Calculated properties

r2SCAN + transition-state theory with a kT/h prefactor gives a Si dangling bond back-bonded to three C atoms near the interface of SiO2 on the polar (0001) and (000-1) faces of 4H-SiC (0.8 Å into the 4H-SiC from interface 1, the Si face, (0001), of 4H-SiC against SiO2, total charge 0, reaction: Si-F → bare Si + F in a nearby bond) (remark: one path at one site in one model; the bonds that change differ from those named; not checked against measurements) a log10 of the forward rate per second at 125 °C of -11.0, a log10 of the forward rate per second at 400 °C of -1.0, a decimal log of the backward reaction rate in 1/s at 125 °C of 8.9 and a decimal log of the backward reaction rate in 1/s at 400 °C of 10.8.